DFT results

Q: What does derived from HSE06, and from the study of self-trapping (r2SCAN+rVV10, with the carrier's self-interaction removed), with any spin-orbit correction give for LiSH [Pcca]?
A: The computed band gap (including any spin-orbit correction) minus the self-trapped hole level depth is 2.85 eV.

Task: estimate the derived from HSE06, and from the study of self-trapping (r2SCAN, with the carrier's self-interaction removed), with any spin-orbit correction result for Sr2Hf3O8 [C2/m, No. 12].
Answer: computed band gap (including any spin-orbit correction) minus the self-trapped hole level depth 3.72 eV

Q: What does derived from HSE06, and from the study of self-trapping (r2SCAN, with the carrier's self-interaction removed), with any spin-orbit correction give for LuBi3O6 [R-3, No. 148]?
A: The computed band gap (including any spin-orbit correction) minus the self-trapped hole level depth is 1.97 eV.

Q: What does derived from HSE06, and from the study of self-trapping (r2SCAN, with the carrier's self-interaction removed), with any spin-orbit correction give for Mg2ZnS3 [Cc, No. 9]?
A: The computed band gap (including any spin-orbit correction) minus the self-trapped hole level depth is 2.94 eV.